PBEsol on HSE06 geometries predicts that the (Y$_{\mathrm{La}}$ + O$_{\mathrm{i}}$) complex in hexagonal La$_{2}$O$_{3}$ (space group P$\bar{3}$m1) (charge -1, spin 1/2, about Cs symmetry, nucleus: Y with 7 O at 2.17 to 3.03 Å, part of the defect, 2.17 Å from the atom with the most spin) (remark: this charge is never the stable one) has a Voronoi spin population of the atom of 0.002 electrons.